crystal, space group, case, functional, remark, result, observed
AuPd2Ba, "R-3m, rhombohedral", -, LDA, doubtful: it includes the strain energy of another functional's geometry, formation enthalpy -0.46 eV per atom, -
FeNi5, Cmmm, "(010) surface, 15.6 Å film", LDA, -, total magnetic moment per atom 0.98 μ_B/atom, -
HgCd2Mg2S5, "Cm, monoclinic", -, MACE-MPA-0 (machine-learned potential), without LO-TO splitting, top zone-centre optical mode 335 cm⁻¹, -
Sn4RhLa2, "Amm2, orthorhombic", "(110) face, film thickness 4.8 Å", optB88-vdW, doubtful: it includes the strain energy of another functional's geometry, surface energy σ 0.93 J m⁻², -
Ga2Cu3Ca2, "C2/m, monoclinic", "Sn dopant on a Ga site (SnGa), substituted fraction x = 1/8", optB88-vdW, -, electronic density of states near the Fermi level (within about 0.4 eV) 0.455 states/eV per atom, -
Ga3Y, "Pm-3m, cubic", "neutral Ga vacancy (VGa), calculated in a cell of 32 atoms", PBEsol, doubtful, electronic density of states near the Fermi level (within about 0.4 eV) 0.386 states/eV per atom, -
GaNiV4, "Cmmm, orthorhombic", "(010) face, film thickness 18.6 Å", HSE12, -, electronic density of states near the Fermi level (within about 0.2 eV) 0.526 states/eV per atom, -
InSrP, "P4/nmm, tetragonal", -, PBEsol, -, bulk modulus K 40 GPa, -
SrZnOTe, Cmc21, "(100) surface, 10.6 Å film", r²SCAN+rVV10, -, E_vac − E_VBM 5.04 eV, -
2H-CuYO2, -, "Hg dopant on a Cu site (HgCu), substituted fraction x = 1/8", r²SCAN+rVV10, doubtful: it includes the strain energy of another functional's geometry, substitution energy E_sub 1.96 eV, -
Ir3MnLa2P4, "P-4m2, tetragonal", -, PBEsol, -, electronic density of states near the Fermi level (within about 0.4 eV) 0.531 states/eV per atom, -
TlCsTe, "P3m1, trigonal", "(11-20) face, film thickness 14.9 Å", HSE06, -, mean nearest-neighbor separation 3.349 angstrom; film thickness measured between the outermost atomic centers 13.10 angstrom; shortest interatomic distance 3.107 angstrom, -
MnNi4Si6, I-42m, -, HSE06, -, electronic density of states near the Fermi level (within about 0.4 eV) 0.253 states/eV per atom; spin polarization near the Fermi level -14.45 %; largest local magnetic moment (spin contribution) 4.272 μ_B, -
LaBa3O4, "I4/mmm, tetragonal", "(100) face, film thickness 10.7 Å", HSE06, -, calculated E_gap 0.00 eV, -
Al3Sc5N8, "Pmmm, orthorhombic", -, PBEsol, -, shear modulus (VRH average) 164.9 GPa; isotropic Young's modulus in the Voigt–Reuss–Hill (VRH) scheme 397.9 GPa; VRH Poisson's ratio 0.207, -
Al2In2CaSrTeSe7, "P1, triclinic", -, r2SCAN, -, formation enthalpy -1.25 eV per atom, -
InPd2Y2, "P4/mbm, tetragonal", "Cd dopant on a Pd site (CdPd), substituted fraction x = 1/12", PBEsol, -, electronic density of states near the Fermi level (within about 0.4 eV) 0.612 states/eV per atom, -
Mo3Ta2, "I4/mmm, tetragonal", "Re dopant on a Mo site (ReMo) (14-fold site), substituted fraction x = 1/15", HSE06, -, electronic density of states near the Fermi level (within about 0.4 eV) 0.419 states/eV per atom, -
BiLi9Sb2, "Immm, orthorhombic", -, HSE06, -, calculated direct band gap 1.148 eV, -
Y5LaSb6, "C2/m, monoclinic", "(010) face, film thickness 19.6 Å", LDA, -, work function 4.26 eV, -
InAlW2O8, "C2/c, monoclinic", -, rSCAN, -, electronic density of states near the Fermi level (within about 0.4 eV) 0.403 states/eV per atom, -
InSc3N4, "C2/c, monoclinic", -, PBEsol, -, mean atomic volume 11.5 A^3/atom, -
Sn2In2Mg5, "C2/m, monoclinic", -, PBEsol, -, mean atomic volume 23.9 A^3/atom, -
CuCr5Se8, I-4m2, "neutral Se vacancy (next to 3 Cr and 1 Cu), 28-atom cell", HSE06, -, electronic density of states near the Fermi level (within about 0.4 eV) 0.098 states/eV per atom; spin polarization near the Fermi level 99.12 %; net μ_spin per cell 32 μ_B; largest local magnetic moment (spin contribution) 3.503 μ_B, -
Ga4Pt4Ca3, "I-42m, tetragonal", "Hg dopant on a Ga site (HgGa), substituted fraction x = 1/12", r2SCAN, -, substitution energy E_sub 1.30 eV, -
Ni2Co3Fe, "C2/m, monoclinic", "(110) face, film thickness 9.6 Å", PBEsol, -, work function 4.66 eV, -
Zn12Ag3Ti, "P4/mmm, tetragonal", "neutral Ti on the Zn site (TiZn) (site 5 of 5), calculated in a cell of 32 atoms", r²SCAN+SOC, -, electronic density of states near the Fermi level (within about 0.4 eV) 0.373 states/eV per atom, -
wurtz-kesterite SnZnLi2Se4, -, "Ag dopant on a Li site (AgLi) (site 1 of 2), substituted fraction x = 1/8", HSE06, -, calculated largest energy gap near the Fermi level 2.352 eV; calculated HOMO-LUMO gap 2.352 eV, "undoped SnZnLi2Se4 (monoclinic, Pc): band gap 2.0 eV"
Rh2MnTeO8, "P2/m, monoclinic", "neutral Rh vacancy (VRh), calculated in a cell of 24 atoms", BEEF-vdW, -, electronic density of states near the Fermi level (within about 0.4 eV) 0.400 states/eV per atom; spin polarization near the Fermi level 28.29 %; net μ_spin per cell 3.082 μ_B; largest local magnetic moment (spin contribution) 2.629 μ_B, -
NbAs2, "C2/m, monoclinic", "Al dopant on an As site (AlAs) (8-fold site), substituted fraction x = 1/24", r²SCAN+SOC, doubtful: it includes the strain energy of another functional's geometry, substitution energy E_sub 1.81 eV, -
tetragonal YSi2, -, -, rev-vdW-DF2, -, electronic density of states near the Fermi level (within about 0.2 eV) 0.424 states/eV per atom, -
B4AsP3, "P-43m, cubic", -, PBEsol, -, H_V (empirical estimate) 23.12 GPa; longitudinal wave speed c_L in a polycrystal 10.03 km/s; transverse sound velocity v_t of the polycrystalline aggregate 6.487 km/s; Debye temperature derived from elastic moduli 924.6 K, -